First-principles data

Q: What does PBEsol give for Gd2Ni8SiGe [Immm]?
A: The calculated density is 9.117 g/cm³, the mean NN distance is 2.432 Å, the lattice constant a is 5.001 Å, the b-axis length is 7.874 Å, the c is 8.184 Å and the average bond length from Si to its 8 closest atoms is 2.363 Å.

Q: What does rev-vdW-DF2 give for Ba2Cd2P2BrCl [Pm]?
A: The calculated density is 4.668 g/cm³, the mean NN distance is 2.860 Å, the average bond length from Cl to its 3 closest atoms is 3.052 Å and the average bond length from Br to its 3 closest atoms is 3.213 Å.

Measurements on Ti2O3 (R-3c) find a density of 4.59 g/cm³ and a = 5.16, c = 13.57 Å.
Q: What does r2SCAN give for corundum-type Ti2O3 [R-3c]?
A: The calculated density is 4.601 g/cm³, the mean NN distance is 2.015 Å, the lattice constant a is 5.103 Å, the c is 13.80 Å and the average bond length from Ti to its 6 closest atoms is 2.041 Å.

Task: estimate the HSE06 result for Rb2BaCd2Se3S [Cm].
Answer: calculated density 4.321 g/cm³, mean NN distance 2.901 Å, lattice constant a 17.30 Å, b-axis length 4.455 Å, c 8.810 Å and conventional unit-cell parameter β 114.8 deg

Task: estimate the r2SCAN result for Ag2Sc2CdInAl2 [Cmmm].
Answer: calculated density 6.327 g/cm³, mean NN distance 2.993 Å, average bond length from In to its 12 closest atoms 3.010 Å and average bond length from Cd to its 12 closest atoms 3.007 Å

Q: What does PBEsol give for MnFe2Al3 [P2/m]?
A: The calculated density is 5.774 g/cm³, the mean NN distance is 2.461 Å and the average bond length from Mn to its 14 closest atoms is 2.663 Å.

Task: estimate the r2SCAN result for Y3LuN2Bi2 [Imma].
Answer: calculated density 7.979 g/cm³, mean NN distance 2.484 Å, lattice constant a 6.407 Å, b-axis length 6.407 Å, c 18.00 Å and average Y nearest-neighbor distance 2.315 Å

Task: estimate the r2SCAN result for CsK5S6 [Amm2].
Answer: calculated density 2.245 g/cm³, mean NN distance 2.671 Å, lattice constant a 5.985 Å, b-axis length 15.06 Å, c 8.547 Å and average bond length from K to its 6 closest atoms 3.242 Å

Q: What does r2SCAN give for MgCdSn8Te10 [P4/m]?
A: The calculated density is 6.253 g/cm³, the mean NN distance is 3.085 Å, the lattice constant a is 9.960 Å, the c is 6.324 Å, the average bond length from Cd to its 6 closest atoms is 3.102 Å and the average bond length from Mg to its 6 closest atoms is 3.060 Å.

Task: estimate the r2SCAN result for TiV3Rh4 [I4/mmm].
Answer: calculated density 9.232 g/cm³, mean NN distance 2.657 Å, lattice constant a 5.536 Å, c 7.186 Å, average bond length from Ti to its 12 closest atoms 2.694 Å and average bond length from V to its 12 closest atoms 2.694 Å

Task: estimate the r2SCAN result for Ta10BiSb [C2/m].
Answer: calculated density 15.87 g/cm³, mean NN distance 2.861 Å, lattice constant a 9.263 Å, b-axis length 7.058 Å, c 7.126 Å and conventional unit-cell parameter β 106.0 deg

Q: What does PBEsol give for Pb4SeS2 [C2/m]?
A: The calculated density is 8.502 g/cm³, the mean NN distance is 2.896 Å, the lattice constant a is 27.64 Å, the b-axis length is 4.000 Å, the c is 6.893 Å and the conventional unit-cell parameter β is 94.80 deg.

Task: estimate the HSE06 result for BaSr3Sn2Te6 [P1].
Answer: calculated density 5.170 g/cm³, mean NN distance 3.162 Å, lattice constant a 6.726 Å, b-axis length 8.178 Å, c 9.450 Å and average bond length from Ba to its 6 closest atoms 3.421 Å

Task: estimate the r2SCAN+D3(BJ) result for NbW2S3Te2Se [Cm].
Answer: calculated density 7.650 g/cm³, mean NN distance 2.486 Å, lattice constant a 13.25 Å, b-axis length 3.374 Å, c 10.22 Å and conventional unit-cell parameter β 122.1 deg

Task: estimate the r2SCAN result for Ac2Cd2AsPO2 [Imma].
Answer: calculated density 7.793 g/cm³, mean NN distance 2.601 Å, lattice constant a 6.072 Å, b-axis length 6.073 Å, c 18.88 Å and average bond length from P to its 4 closest atoms 2.703 Å

Task: estimate the r2SCAN result for La2CuNiRu2Ge4 [C222].
Answer: calculated density 8.089 g/cm³, mean NN distance 2.580 Å, lattice constant a 5.836 Å, b-axis length 10.76 Å, c 5.838 Å and average bond length from Ni to its 4 closest atoms 2.409 Å

Q: What does r2SCAN give for SrNi3 [R-3m]?
A: The calculated density is 7.101 g/cm³, the mean NN distance is 2.558 Å, the lattice constant a is 5.110 Å, the c is 24.54 Å and the average bond length from Sr to its 16 closest atoms is 3.102 Å.

As measured, CaZnSO (hexagonal, P63mc) has a density of 3.66 g/cm³ (calculated from lattice parameters).
Q: What does PBEsol give for CaZnSO [Pmm2]?
A: The calculated density is 3.793 g/cm³, the mean NN distance is 2.254 Å, the lattice constant a is 3.617 Å, the b-axis length is 4.792 Å, the c is 7.755 Å and the average bond length from O to its 6 closest atoms is 2.617 Å.

Task: estimate the r2SCAN result for Cs2Ag2CrTe4 [C2/m].
Answer: calculated density 5.859 g/cm³, mean NN distance 3.050 Å, lattice constant a 16.52 Å, b-axis length 4.286 Å, c 8.856 Å and conventional unit-cell parameter β 109.3 deg

Task: estimate the rVV10 result for In4Se5S3 [Cm].
Answer: calculated density 5.110 g/cm³, mean NN distance 2.537 Å, lattice constant a 22.07 Å, b-axis length 3.928 Å, c 7.335 Å and conventional unit-cell parameter β 103.7 deg

Q: What does r2SCAN give for MgCr5Te6Se2 [R3m]?
A: The calculated density is 5.553 g/cm³, the mean NN distance is 2.633 Å, the lattice constant a is 7.949 Å, the c is 19.80 Å, the average bond length from Te to its 4 closest atoms is 2.744 Å and the average bond length from Se to its 4 closest atoms is 2.581 Å.

Q: What does r2SCAN give for Hf4Bi7Sb [I-42m]?
A: The calculated density is 11.94 g/cm³, the mean NN distance is 3.085 Å, the lattice constant a is 6.058 Å, the c is 17.42 Å, the average bond length from Sb to its 5 closest atoms is 3.046 Å and the average bond length from Bi to its 5 closest atoms is 3.120 Å.

Task: estimate the r2SCAN result for HfGe6C7 [Imm2].
Answer: calculated density 6.619 g/cm³, mean NN distance 1.989 Å, lattice constant a 3.272 Å, b-axis length 23.20 Å, c 4.617 Å and average bond length from Ge to its 4 closest atoms 1.991 Å

Q: What does r2SCAN give for Sn2BiSbSeS4 [Cm]?
A: The calculated density is 5.248 g/cm³, the mean NN distance is 2.617 Å, the lattice constant a is 13.01 Å, the b-axis length is 5.739 Å, the c is 9.227 Å and the conventional unit-cell parameter β is 134.6 deg.

Task: estimate the PBEsol result for Al2B4SbPAs4 [Cm].
Answer: calculated density 4.566 g/cm³, mean NN distance 2.115 Å, lattice constant a 6.287 Å, b-axis length 10.85 Å, c 6.283 Å and conventional unit-cell parameter β 111.1 deg

Q: What does r2SCAN give for Ag2PdCd [P4/mmm]?
A: The calculated density is 10.53 g/cm³, the mean NN distance is 2.862 Å, the average bond length from Ag to its 12 closest atoms is 2.895 Å and the average bond length from Pd to its 12 closest atoms is 2.895 Å.

Task: estimate the r2SCAN result for Pt3Au [Pm-3m].
Answer: calculated density 20.50 g/cm³, mean NN distance 2.819 Å, lattice constant a 3.986 Å, average bond length from Pt to its 12 closest atoms 2.819 Å and average bond length from Au to its 12 closest atoms 2.819 Å

Task: estimate the r2SCAN result for WTa5Nb [Cm].
Answer: calculated density 15.82 g/cm³, mean NN distance 2.808 Å, lattice constant a 18.85 Å, b-axis length 4.622 Å, c 2.862 Å and conventional unit-cell parameter β 95.86 deg

Task: estimate the r2SCAN result for Ta3VB4 [Cm].
Answer: calculated density 12.29 g/cm³, mean NN distance 2.105 Å, lattice constant a 6.469 Å, b-axis length 6.222 Å, c 4.574 Å and conventional unit-cell parameter β 110.7 deg

Task: estimate the r2SCAN result for In3Al2GaN5As [Cm].
Answer: calculated density 5.756 g/cm³, mean NN distance 2.039 Å, lattice constant a 13.06 Å, b-axis length 3.404 Å, c 8.321 Å and conventional unit-cell parameter β 107.0 deg

Task: estimate the r2SCAN result for Nb3MoCo4Si4 [Pm].
Answer: calculated density 7.711 g/cm³, mean NN distance 2.374 Å, lattice constant a 6.167 Å, b-axis length 3.616 Å, c 6.980 Å and conventional unit-cell parameter β 90.37 deg

Task: estimate the r2SCAN result for Ru4Ni3PtAl8 [I4/mmm].
Answer: calculated density 8.053 g/cm³, mean NN distance 2.523 Å, lattice constant a 8.221 Å, c 6.050 Å, average bond length from Pt to its 8 closest atoms 2.596 Å and average bond length from Ni to its 8 closest atoms 2.537 Å